rVV10 predicts that C49 titanium disilicide has a density of electronic states g(E) within roughly 0.2 eV on either side of the Fermi level of 0.272 states/eV per atom.
LDA gives FeB-type TiSi [Pnma] a density of electronic states g(E) within roughly 0.2 eV on either side of the Fermi level of 0.303 states/eV per atom.
PBEsol predicts that a (010) slab of PdNiGaAs [Pmn2₁] (thickness t = 11.3 Å) has a density of electronic states g(E) within roughly 0.2 eV on either side of the Fermi level of 0.471 states/eV per atom.
optB88-vdW predicts that a sheet of InSbTe₃ [R3m] (layer count 2) (remark: doubtful) has a density of electronic states g(E) within roughly 0.2 eV on either side of the Fermi level of 0.129 states/eV per atom.